* gas-phase protonolysis Al(CH3CH(CH3)O)(CH3O)(CH3) + CH3OH → Al(CH3CH(CH3)O)(CH3O)2 + CH4: PW6B95-D3(BJ)//ωB97X-D3(BJ) enthalpy change of the reaction at 298 K -130.5 kJ/mol
* reaction TaCp(NH)(CO)2* → TaCp(CO)2* + NH* on N-terminated ε-TaN(10-11): rev-vdW-DF2 (remark: this method missed its lab check; the barrier may be far too high, as the path may not begin at the reactant's lowest pose; only an estimate, as no saddle converged) forward activation barrier from the adsorbed reactant 0.69 eV
* acetic acid adsorbed on Si(111), with one F on each top Si atom, coverage 0.87 per nm², intact: ωB97M-V//r2SCAN+rVV10 (remark: not checked against measurements; an idealized termination) adsorption energy E_ads (negative = exothermic) -0.68 eV
* a-InGaZnO (In:Ga:Zn = 2:1:1), O atom (bonded to 2 In, 1 Ga and 1 Zn; to 1 In, 1 Ga and 1 Zn without the defect; 2.86 Å from the defect) at an O vacancy with one H 2.6 Å away (charge -1; as H on metal; the missing O was bonded to 1 In, 1 Ga and 2 Zn; the metals nearest to the vacant site are Ga at 1.6 Å, In at 1.7 Å, Zn at 2.2 Å, Zn at 2.3 Å and Zn at 3.6 Å): HSE06 on r2SCAN geometries (remark: such values missed their lab check; a learned potential made the glass; metals trap two of the electrons, and in HSE06 such forms are almost never as stable as charge +1) ¹⁷O QCC (C_Q) 3.76 MHz
* [Cr(C4H5O6)(H2O)4]²⁺(aq), octahedral, quartet, ligand bound by 1 alcohol OH and 1 carboxyl O, protonated at alcohol O, carboxyl O and coordinated alcohol O; ligand, in any protonation state: L-tartrate: B3LYP-D4/C-PCM with no outer waters highest normal-mode frequency (harmonic) 3794 cm^-1
* aqueous cleavage of the Si-O bond of Si(OH)3-OH by acetic acid, 3 additional explicit H₂O, etchant at 1 mol L⁻¹, associative reaction path: r2SCAN-D4/SMD//B3LYP-D4 (remark: this method missed its lab check) free energy of the adduct intermediate relative to the isolated reactants at 25 °C 46.3 kJ/mol
* interstitial H in the near-interface region of a pseudomorphic Al0.25Ga0.75As/GaAs(001) heterostructure, 2.8 Å into the Al0.25Ga0.75As from interface 1, bonded to 1 As + 1 Ga at charge +1, bonded to 1 Al at charge -1: TASK (remark: one site in one model; a metastable level in HSE06; its depth differs with its charge; the same calculation in HSE06 missed its lab check) E_t − E_v (+1/0), GaAs 1.19 eV
* clean Ag(111) surface after uptake of 13.9 O atoms/nm², in-plane supercell area: 0.86 nm2: RPBE//r2SCAN+rVV10 (remark: a rebuilt layer, which a real surface needn't reach; r2SCAN+rVV10 missed its lab check on level shifts) work function Φ 5.00 eV, work-function difference, modified minus unmodified surface 0.74 eV